First-principles data

HSE06 ΔSCF on r2SCAN geometries gives B on Ga's site next to Cu on Ga's site in zinc-blende GaAs (F-43m) (charge -2, atom: As with 1 B at 2.14 Å, 1 Cu at 2.38 Å and 2 Ga at 2.45 to 2.46 Å, 2.1 Å from the defect) (remark: such values missed their lab check; one k-point can split like atoms by about 0.3 eV) a binding-energy shift of the As 3d photoemission peak from its position in the defect-free material of -0.74 eV. PBEsol ΔSCF on r2SCAN geometries predicts that C on As's site next to a vacancy of As in zinc-blende AlAs (F-43m) (charge 0, atom: As with 4 Al at 2.46 to 2.49 Å, 3.9 Å from the defect) (remark: such values missed their lab check; one k-point can split like atoms by about 0.3 eV) has a binding-energy shift of the As 3d photoemission peak from its position in the defect-free material of 0.11 eV. r2SCAN ΔSCF on HSE06 geometries predicts that an As atom (bonded to 1 Si at 2.42 Å, 1 Ga at 2.48 Å and 1 In at 2.67 Å; bonded to the added Si; 0.5 Å into the In0.5Ga0.5As from the interface) at a Ga dangling bond (backed by three As) with Si in place of the Ga (charge +1; spin moment 1 μB; 1.0 Å into the In0.5Ga0.5As from the interface) in a stack of Al2O3 on In0.5Ga0.5As(110) (remark: atoms' shifts narrowly missed their lab check; one small model of the interface; the alloy is an ordered stand-in; the mean of any spin-split line) has an As 3d BE shift (reference: mean line position inside defect-free In0.5Ga0.5As) of 0.37 eV. PBEsol ΔSCF on r2SCAN geometries predicts that Va(As)-Te(As) in CuAu-type In0.5Ga0.5As (In and Ga in alternate (001) planes (the real alloy is mostly random), charge 0, atom: As with 2 Ga at 2.43 to 2.47 Å and 2 In at 2.62 Å, 4.0 Å from the defect) (remark: such values missed their lab check; one k-point can split like atoms by about 0.3 eV) has a binding-energy shift of the As 3d photoemission peak from its position in the defect-free material of -0.26 eV.